Task: estimate the SOGGA result for C6H3Cl2NO2 (P21/m, monoclinic) (remark: doubtful).
Answer: hole mass (harmonic mean over directions) 4.947 m_e

Task: estimate the MS0 result for GaBiO3 (R-3c, rhombohedral).
Answer: hole mass (harmonic mean over directions) 0.946 m_e

Q: What does PBEsol give for HfO2 (P42/nmc, tetragonal) (remark: doubtful)?
A: The hole mass (harmonic mean over directions) is 1.258 m_e.

Q: What does MS2 give for Hf3Si3N8 (R3, rhombohedral)?
A: The hole mass (harmonic mean over directions) is 1.570 m_e.

Q: What does HSEsol give for C7Br5N (Pc) (remark: doubtful)?
A: The hole mass (harmonic mean over directions) is 2.284 m_e.

Q: What does SCAN give for a sheet of Sb4S3Se3 (+1% biaxial strain in its plane)?
A: The hole mass (harmonic mean over directions) is 0.378 m_e.

Q: What does r2SCAN give for Pb4MgS3Se2 (R3m, rhombohedral)?
A: The hole mass (harmonic mean over directions) is 0.945 m_e.

Task: estimate the r2SCAN+D3(BJ) result for C4H12F4O2Se2Sn2 (P-1, triclinic) (at 0.5 GPa).
Answer: hole mass (harmonic mean over directions) 2.155 m_e